First-principles data

With LAK on r2SCAN geometries, we obtain for a Zn atom (bonded to 4 O at 1.91 to 2.12 Å) in amorphous InGaZnO4 (cooled at 270 K/ps) (defect-free, quenched sample 1) (remark: such values missed their lab check; a learned potential made the glass) a zinc-67 quadrupolar coupling C_Q of -20.3 MHz.